DFT results

When the reaction O-Hf(OiPr)3* + H2O → O-Hf(OH)(OiPr)2* + iPrOH (co-reactant's ligand exchange; following O-H* + Hf(OiPr)4 → O-Hf(OiPr)3* + iPrOH; the grafted Hf is bonded to one O and one OH of the surface) on α-cristobalite SiO2(101) with single silanols (one OH per surface Si) at 4.9 per nm² (1.63 nm² surface cell) is calculated with r2SCAN+rVV10 (remark: not checked against measurements; the reference surface relaxed to a lower form), the reactant adsorption energy (negative if bound) is -0.90 eV, the E_rxn (separated products vs. separated reactants) is 0.17 eV, the pre-desorption reaction energy, from separated reactants to adsorbed products is -0.72 eV and the product desorption energy is 0.89 eV.
We ran rev-vdW-DF2//r2SCAN+rVV10 on the etch step F2(g) → F (on a further Si and a further Si) + F (on a further Si), with the surface's Si-Si parted (the first reaction of F2 near the Sn-Si back bond of (*Si)SnF3; once the site has reacted with 2 F2; Sn in place of the reacting Si atom) on Si(100)(2×1) with two F atoms per dimer (one on each Si) (1.18 nm² surface cell) (remark: not checked against measurements) and found that its E_ads of the reactant (negative if bound) is -0.11 eV and its E(product) − E(separated reactants) is -5.50 eV.
When the reaction O-MoF5* + H2O → O-MoF4(OH)* + HF (co-reactant's ligand exchange; following O-H* + MoF6 → O-MoF5* + HF; the grafted Mo is bonded to two O of the surface) on hydroxylated m-HfO2(-111), OH_t = 2.3 nm⁻² and OH_br = 2.3 nm⁻² (t = terminal, br = bridging) (1.31 nm² surface cell) is calculated with HSE06-D3(BJ)//r2SCAN+rVV10 (remark: not checked against measurements; the reference surface relaxed to a lower form), the reactant adsorption energy (negative if bound) is -1.40 eV, the E_rxn (separated products vs. separated reactants) is 0.24 eV, the best-site reaction energy including product desorption, from separated reactants to separated products (best of the sites found) is 0.19 eV, the pre-desorption reaction energy, from separated reactants to adsorbed products is -0.43 eV and the product desorption energy is 0.67 eV.
We ran rev-vdW-DF2//r2SCAN+rVV10 on the reaction PH3(g) → PH2* + H* (dissociative adsorption) at the two atoms of one dimer (bare Ge and bare Ge) on clean Si0.5Ge0.5(001)-2×1, strained to the lattice of Si (−2.0%) (2.36 nm² cell) (remark: not checked against measurements; one random arrangement of the alloy; the adsorbed state is at another site) and found that its reactant adsorption energy (negative if bound) is -1.15 eV.